{"compound": "clean TiN(100) surface", "system": "C atom (bonded to 2 H, N and C; C-N 1.48 Å, C-C 1.52 Å; one of 3 alike) of intact adsorbed Hf(NEtMe)4, coverage 0.56 per nm²", "method": "r2SCAN ΔSCF on r2SCAN+rVV10 geometries", "remark": "its lab check passed, but had no case like this; the hole is probably overscreened in this small cell", "C 1s binding energy (referenced to the Fermi level, calibrated to one measured line) [eV]": 286.75}